{"compound": "NbVO5", "space_group": "Pmn21", "method": "DFT (PBE)", "remark": "without LO-TO splitting", "ω_max(Γ) [cm-1]": 974}
{"compound": "KLaTi2O6", "space_group": "I-42m", "method": "DFT (PBE)", "remark": "without LO-TO splitting", "ω_max(Γ) [cm-1]": 768}
{"compound": "TiMoCoAu", "space_group": "P4mm", "method": "SevenNet-l3i5 (machine-learned potential)", "remark": "without LO-TO splitting", "ω_max(Γ) [cm-1]": 265}
{"compound": "ordered Ga0.5Al0.5Sb", "space_group": "Pmc21", "method": "SevenNet-l3i5 (machine-learned potential)", "remark": "without LO-TO splitting", "ω_max(Γ) [cm-1]": 260}